[LAK on r2SCAN geometries] amorphous mixed oxide of indium, gallium and zinc in the atomic proportions 1:1:2, hydroxyl's H at an O vacancy holding two H (charge +2) (remark: such values missed their lab check, which had only other elements; a learned potential made the glass; some sites include a lasting rearrangement of the glass): mean magnitude of the ²H quadrupolar coupling constant C_Q over 8 sites = 0.258 MHz, ²H nuclear quadrupole coupling constant C_Q (absolute value, minimum over 8 sites) = 0.201 MHz, maximum magnitude of the ²H quadrupolar coupling constant C_Q over 8 sites = 0.308 MHz, standard deviation (1σ) of the magnitude of the ²H quadrupolar coupling constant C_Q over 8 sites = 0.043 MHz
[HSE06 on r2SCAN geometries] indium gallium oxide (amorphous, 3 In per 1 Ga), hydroxyl's H at interstitial H (charge +1) (remark: such values missed their lab check, which had only other elements; a learned potential made the glass; some sites aren't minima in HSE06; some sites include a lasting rearrangement of the glass): average absolute value of C_Q(²H) across the 3 O–H sites whose O has 1 In and 1 Ga bonded neighbors = 0.260 MHz